[rVV10] SiBr2Cl (#12), at a pressure of 1 GPa (remark: without LO-TO splitting): highest zone-center phonon frequency = 564 cm⁻¹
[HSE06+D3] GaBrI2 (C2/m) (remark: without LO-TO splitting): highest zone-center phonon frequency = 280 cm⁻¹
[PBEsol] LaAuGa6 (#123), +2% biaxial (100) strain at constant perpendicular cell length (remark: without LO-TO splitting): highest zone-center phonon frequency = 237 cm⁻¹
[r2SCAN] CaTeO4 (#13), in the unit cell of CaWO4 (remark: without LO-TO splitting): highest zone-center phonon frequency = 826 cm⁻¹